Calculated properties

We ran optB88-vdW//rev-vdW-DF2 on Mo(NH)F3 adsorbed on Mo/N-terminated β-Mo2N(001) (remark: the same calculation in rev-vdW-DF2 missed its lab check) and found that its E$_f$ (vs. Mo(s), HF(g), NH$_3$(g), H$_2$(g)) is -5.07 eV.

When B_ad on Ni(111) is calculated with optB88-vdW//rev-vdW-DF2 (remark: the same calculation in rev-vdW-DF2 missed its lab check), the ΔE$_{form}$ (ref. BH$_3$(g) and H$_2$(g)) is -0.48 eV.

We ran HISS on interstitial Cl in a-InGaZnO$_4$ at a reduced density of 5.53 g/cm³ (site average, E$_F$ at the conduction-band edge, referenced to ½Cl$_2$) (remark: a learned potential made the glass; not checked against measurements) and found that its formation energy at charge -1 is -1.52 eV.

When Ir vacancy in Ir [Fm-3m] is calculated with PBEsol (remark: the same calculation in r2SCAN missed its lab check on diffusion in compounds, but not in pure metals), the formation energy E$_f$ is 1.89 eV.

When the Rh(CH$_3$)(PF$_3$)$_2$ adsorbate on the Al/Rh-terminated RhAl(110) facet is calculated with optB88-vdW//rev-vdW-DF2 (remark: the same calculation in rev-vdW-DF2 missed its lab check), the E$_f$ [Rh(s)/CH$_4$(g)/HF(g)/PH$_3$(g)/H$_2$(g) references] is -4.59 eV.

We ran rev-vdW-DF2 on Ru(CO)$_2$ adsorbed on O-precovered Ru(0001) with 11.8 O atoms per nm² (supercell area of 1.02 nm²) (remark: this method missed its lab check on clean surfaces) and found that its E$_f$ (vs. Ru(s), CH$_4$(g), H$_2$O(g), H$_2$(g)) is 4.17 eV and its adsorption energy difference from the bare surface (positive if weaker) is 1.37 eV.

We ran r2SCAN+rVV10//rev-vdW-DF2 on Al(iPr-amd)(C2H5) adsorbed on Al-terminated θ-CuAl2(001) (iPr-amd: N,N'-diisopropylacetamidinate) (remark: the same calculation in rev-vdW-DF2 missed its lab check) and found that its E$_f$ (vs. Al(s), CH$_4$(g), NH$_3$(g), H$_2$(g)) is 6.87 eV.

We ran DD-PBE0 on the F dopant at the O site of amorphous In-Ga-O with cation ratio In:Ga = 1:2 (O site with nearest neighbors before doping at 1.93, 1.95, 1.97 Å (Ga) and 2.15 Å (In), E$_C$ − E$_F$ = 0, energies referred to ½F$_2$ and ½O$_2$) (remark: a learned potential made the glass; not checked against measurements; one site in one model; may include the glass's own relaxation) and found that its formation energy at charge +1 is -0.34 eV.

We ran HSE06 (relaxed in HSE06) on a substitutional chlorine impurity (Cl_O) in amorphous In-Ga-Zn-O of composition In:Ga:Zn = 2:1:1 (site bonds in the undoped host: Ga–O 1.84 Å, Zn–O 1.86 Å, In–O 2.14 Å, E$_F$ = E$_{VBM}$ + E$_g$, atomic references ½Cl$_2$ and ½O$_2$) (remark: a learned potential made the glass; not checked against measurements; one site in one model; includes a lasting rearrangement of the glass) and found that its formation energy at charge +1 is 1.14 eV.

When the P2 adsorbate on the Ni/Si-terminated NiSi(111) facet is calculated with RPBE//rev-vdW-DF2 (remark: the same calculation in rev-vdW-DF2 missed its lab check), the ΔE$_{form}$ (ref. PH$_3$(g) and H$_2$(g)) is -1.17 eV.

We ran optB88-vdW//rev-vdW-DF2 on cyclo[CH$_2$CH$_2$CH$_2$CH$_2$CH$_2$CH$_2$CH$_2$CH](ads) on IrAl(110), Al/Ir-terminated (remark: the same calculation in rev-vdW-DF2 missed its lab check) and found that its ΔE$_{form}$ (ref. CH$_4$(g) and H$_2$(g)) is 5.37 eV.

We ran HISS on F_i in a-Ga-Zn-O (Ga:Zn = 1:5) (fluoride site in the -1 state, F bound to 3 Zn (2.02, 2.04, 2.37 Å), E$_F$ at the CB edge, vs. ½F$_2$) (remark: a learned potential made the glass; not checked against measurements; one site in one model; includes a lasting rearrangement of the glass) and found that its formation energy at charge -1 is -4.27 eV.

When CHC adsorbed on Co/Si-terminated CoSi2(110) is calculated with optB88-vdW//rev-vdW-DF2 (remark: the same calculation in rev-vdW-DF2 missed its lab check), the ΔE$_{form}$ (ref. CH$_4$(g) and H$_2$(g)) is 3.13 eV.

When Ir(CH$_2$CHCH$_2$)(CH$_2$CHCH) adsorbed on Si-terminated IrSi(011) (axes b < a < c) is calculated with rev-vdW-DF2 (remark: this method missed its lab check), the ΔE$_f$ (vs. Ir(s), CH$_4$(g), H$_2$(g)) is 5.10 eV.

We ran HSE06 on interstitial H near the interface of amorphous HfO2 on amorphous SiO2 (0.5 Å into the amorphous SiO2 from interface 2, bonded to 1 O at charge +1, bonded to 1 Si at charge -1, Fermi level at the VBM of amorphous HfO2, against H2 molecules) (remark: one site in one model; not checked against measurements) and found that its formation energy of the defect with charge q = +1 is -3.50 eV and its formation energy of the defect with charge q = -1 is 4.63 eV.

When cyclo[CH$_2$CHCHCHCHCH](ads) on Mo$_5$Si$_3$(110), Si-terminated is calculated with r2SCAN+rVV10//rev-vdW-DF2 (remark: the same calculation in rev-vdW-DF2 missed its lab check), the ΔE$_{form}$ (ref. CH$_4$(g) and H$_2$(g)) is 6.16 eV.

We ran rev-vdW-DF2 on NH2 adsorbed on Mo(110) precovered with 2.7 N(CH3)2 per nm² (1.12 nm² cell) (remark: this method missed its lab check on clean surfaces) and found that its ΔE$_{form}$ (ref. NH$_3$(g) and H$_2$(g)) is -1.21 eV and its adsorption energy difference from the bare surface (positive if weaker) is 0.03 eV.

We ran optB88-vdW//rev-vdW-DF2 on the HfNBr$_2$ adsorbate on the Hf/N-terminated HfN(100) facet (remark: the same calculation in rev-vdW-DF2 missed its lab check; the program warned about an electronic state) and found that its E$_f$ (vs. Hf(s), HBr(g), NH$_3$(g), H$_2$(g)) is -5.96 eV.

We ran r2SCAN+rVV10//rev-vdW-DF2 on BO adsorbed on Si-terminated tetragonal MoSi2(112) (remark: the same calculation in rev-vdW-DF2 missed its lab check) and found that its formation energy (gas-phase references: BH$_3$, H$_2$O, H$_2$) is -1.65 eV.

When atomic Mo adsorbed on Si-terminated Mo3Si(110) is calculated with r2SCAN+rVV10//rev-vdW-DF2 (remark: the same calculation in rev-vdW-DF2 missed its lab check), the formation energy relative to Mo(s) is 1.27 eV.

We ran r2SCAN+rVV10//rev-vdW-DF2 on Ti(HCl)(NH2)Cp adsorbed on N/Ti-terminated TiN(100) (remark: the same calculation in rev-vdW-DF2 missed its lab check; some starts fell apart, so it may be short-lived) and found that its E$_f$ [Ti(s)/CH$_4$(g)/HCl(g)/NH$_3$(g)/H$_2$(g) references] is 5.04 eV.

We ran rev-vdW-DF2 on CH$_3$NCH on Al-terminated Al$_3$Ta(110) (remark: this method missed its lab check) and found that its formation energy (gas-phase references: CH$_4$, NH$_3$, H$_2$) is 2.07 eV.

We ran r2SCAN on missing O atom near the interface of amorphous Al$_2$O$_3$ with amorphous InGaZnO$_4$ (with the Fermi level at the a-InGaZnO$_4$ VBM and O$_2$ molecules as reference state, 1.5 Å into a-InGaZnO$_4$ from interface 1, bonds to 1 gallium and 2 indium) (remark: one site in one model; the carrier is trapped on other atoms nearby; not checked against measurements) and found that its formation energy of the defect with charge q = +1 is 1.97 eV and its formation energy of the defect with charge q = 0 is 3.63 eV.

We ran r2SCAN+rVV10//rev-vdW-DF2 on SiH$_3$_ads on rhodium (211) (remark: the same calculation in rev-vdW-DF2 missed its lab check; a bond is so stretched that an adsorbate may be little more than its pieces; some starts fell apart, so it may be short-lived; the slab's lower magnetic state isn't used) and found that its ΔE$_{form}$ (ref. SiH$_4$(g) and H$_2$(g)) is -2.86 eV.